Calculated properties

At the HSE06 level, a (100) slab of monoclinic BiMnSe3 [No. 11] (12.0 Å thick layer) (remark: doubtful: it includes the strain energy of another functional's geometry) shows a γ_surf of -0.01 J/m^2.

At the HSE06 level, a (10-10) slab of hexagonal AuIn [No. 194] (3.7 Å thick layer) shows an E_vac − E_F of 4.03 eV.

At the rev-vdW-DF2 level, beta-MoGe2 [I4/mmm] shows an electronic density of states near the Fermi level (within about 0.4 eV) of 0.242 states/eV per atom.

According to r2SCAN+SOC, Ti_Zr in tetragonal MgZr2As2 [No. 127] (sublattice concentration 1/12) (remark: doubtful: it includes the strain energy of another functional's geometry) has a substitution energy of 0.57 eV.

According to HSE06, Tl_Pb (site 1 of 2) in orthorhombic lead tetroxide [No. 55] (16.7% Tl-doped) has a computed largest eigenvalue gap in the neighborhood of the Fermi level of 1.368 eV and a computed gap between the highest occupied and lowest unoccupied levels of 0.000 eV. As measured, undoped Pb3O4 (red lead, P42/mbc) has a band gap of 2.25 eV.

At the MACE-MPA-0+D3(BJ) (machine-learned potential) level, YLu3Zn4P4O4 [Pm] shows a Hill shear modulus of 55.21 GPa, a Hill-averaged Young's modulus of 142.8 GPa, a frequency of the highest optical mode at Γ in the computed cell of 472.9 cm^-1, a ΔE_mix vs. R-3m LuZnPO and R-3m YZnPO of -2.578 meV atom⁻¹, a Poisson's ratio (Hill) of 0.293 and a v_L (polycrystal) of 5.190 km/s.

At the HISS level, a (010) slab of orthorhombic Mg2La3Pt2AuIn [No. 38] (13.2 Å thick layer) (remark: doubtful: it includes the strain energy of another functional's geometry) shows a γ_surf of 1.16 J/m^2.

At the r2SCAN level, a neutral Al-on-Mg antisite (14-fold site) in Mg3Sc4Al [P4/mmm] (32-atom cell) shows a mean radial displacement of the defect's first coordination shell (positive outward) of -0.038 Å and a maximum host-atom displacement of 0.083 Å.

According to r2SCAN+SOC, Ba4BiI5 [Immm] (remark: doubtful: it includes the strain energy of another functional's geometry) has a heat of formation of -1.98 eV/atom.

According to TM, a freestanding sheet of rhombohedral CoI3 [No. 148] (number of layers: 2) has a conduction band minimum below the vacuum level of 4.55 eV.

At the r2SCAN level, K2N2O5 [P1] shows a length of lattice vector a of 4.494 Å, a lattice constant b of 5.190 Å and a c-axis lattice parameter of 6.699 Å.

According to PET-OMAD-S (machine-learned potential), monoclinic V7W2Mo2 [No. 12] has a cell volume per atom of 13.9 A^3/atom.